First-principles data

[r²SCAN] Al₃GaAsSb₃ in P3m1, neutral antisite antimony on the arsenic sublattice, 32-site supercell: calculated energy gap between occupied and unoccupied states = 0.098 eV
[GGA-PBEsol] Ru₄WTi₅ in P4/mmm: D(E) averaged from about 0.4 eV below to about 0.4 eV above E_F = 0.491 states/eV per atom
[r2SCAN+rVV10] double perovskite TaAlSr₂O₆ in Fm3̄m, substitutional lutetium on the strontium site, 1 out of 8: substitutional energy = 2.12 eV
[HSE] HgCsFCl₂ in P2₁/m, (010) facet, 6.7 Å thick film (remark: doubtful: the cells may differ in a second way, such as a distortion that only some of them made, so their differences needn't come from the stated change): calculated bandgap energy = 4.29 eV
[HSEsol] FeNi5 in P4/mmm, (101) surface, 11.9 Å film (remark: doubtful: it includes the strain energy of another functional's geometry): surface energy σ = 1.95 J/m^2
[GGA-PBEsol] Pt₂Ag₂Ta in Cm: cell volume per atom = 15.9 A^3/atom
[AM05] Ga₄Pd₂CaSrSi₂ in C2: D(E) averaged from about 0.4 eV below to about 0.4 eV above E_F = 0.330 states/eV per atom
[r²SCAN] AgPd₄Ti₃ in Pmma, substitutional zinc on the palladium site (site 2 of 2), 1 out of 16: lattice parameter a = 9.131 Å, lattice constant b = 5.670 Å, c lattice constant = 4.779 Å, mean distance between the dopant and its 12 nearest neighbours = 2.795 Å, change in cell volume per atom = -0.057 %